DFT results

Q: What does r2SCAN+rVV10 give for CoC4 [P-3m1, #164]?
A: The volume is 8.9 Å³ per atom.

Q: What does r²SCAN give for Ti2Mo2C3 (101) [C2/m, #12]?
A: The surface energy is 2.21 J/m².

Q: What does r2SCAN+rVV10 give for Al2Te2S [Cc, #9]?
A: The computed band gap is 2.48 eV.

Task: estimate the HSE06 with spin-orbit coupling result for BaTa2Se2S2 [Pmm2, #25].
Answer: excess of the least direct gap over the band gap by HSE06 with spin-orbit coupling 0.14 eV and narrowing of HSE06's band gap by spin-orbit coupling 0.04 eV

Q: What does r²SCAN give for Ba3Ru2P4 [Fdd2, #43]?
A: The net magnetic moment is 0.00 μB per atom.

Q: What does r²SCAN give for SrY2BeO5 [Pnma] (no spin)?
A: The formation energy is -3.34 eV per atom.

Task: estimate the r²SCAN result for the (120) surface of BiCoO3 [Pnma] (no spin).
Answer: surface energy 1.27 J/m²

Task: estimate the r²SCAN result for zirconia (ZrO2) [Pa-3, #205].
Answer: net magnetic moment 0.00 μB per atom

Q: What does r²SCAN give for Mn2Co4GeAs [P4/mmm, #123]?
A: The bulk modulus is 209 GPa.

Q: What does HSE06 give for Ti5O8 [P1]?
A: The computed band gap is 0.87 eV.

Task: estimate the r2SCAN+U result for Sr6ZrTi3Tc2O18 [I4].
Answer: gain of a spin spiral over the lowest collinear order 0.0 meV per magnetic atom, angle from collinear of the spiral's nearest spins that turn 0.00 ° and twist of the spin spiral 0 ° per nm

Q: What does r2SCAN+U give for ZnMn3O4 [P-43m, #215]?
A: The largest atomic moment is 4.02 μB, the magnetisation is 0.00 T and the lead of parallel spins over the best other order is -131 meV per magnetic atom.

Task: estimate the PBEsol+DMFT at 600 K with a fixed double counting, paramagnetic result for Sc2MnCo3 [P6_3/mmc, #194] (double counting: fixed, bands: pbesol, kelvin: 600).
Answer: paramagnet's gap by DMFT 0.0 eV, lasting local moment by DMFT 2.11 μB and instantaneous local moment by DMFT 2.79 μB

Q: What does HSE06 give for CuFeRh2O5 [P-6m2, #187]?
A: The computed band gap is 1.54 eV.

Q: What does r²SCAN give for Be3WN4 [Pmn2_1, #31]?
A: The shear modulus is 116 GPa and the Young's modulus is 290 GPa.

Task: estimate the HSE06 result for ilmenite-type calcium stannate.
Answer: net magnetic moment 0.00 μB per atom

Q: What does r2SCAN+rVV10 give for NiNb6S8 [P-3, #147] (remark: the magnetic order is undecided)?
A: The largest atomic moment is 1.30 μB, the magnetisation is 0.00 T, the size of the spin polarisation at Fermi level is 0.00 % and the lead of parallel spins over the best other order is -1 meV per magnetic atom.

Q: What does r2SCAN+rVV10 give for IrTaO5 [P2/m, #10] (remark: the magnetic order is undecided)?
A: The largest atomic moment is 0.23 μB, the magnetisation is 0.05 T and the lead of parallel spins over the best other order is -0.3 meV per magnetic atom.

Task: estimate the r²SCAN result for the (110) surface of BaSrYNbO6 [F-43m].
Answer: surface energy 1.42 J/m²

Task: estimate the r2SCAN+rVV10 result for Pb2TiO5 [Pc].
Answer: net magnetic moment 0.00 μB per atom

Task: estimate the r²SCAN result for Cr5Co11Ga8 [P-42m, #111].
Answer: formation energy -0.09 eV per atom

Q: What does the RPA on formation and cohesion (on r2SCAN's orbitals) give for delafossite YCuO2 [R-3m, #166]?
A: The formation energy by the RPA is -2.65 eV per atom and the cohesive energy by the RPA is 5.76 eV per atom.

Task: estimate the r²SCAN result for Sc3PdH4 [P4/mmm] (remark: the crystal is unstable).
Answer: energy to give off H2 1.96 eV per molecule

Q: What does GGA-PBEsol give for ScFeC2 [P6_3/mmc, #194]?
A: The volume is 9.9 Å³ per atom.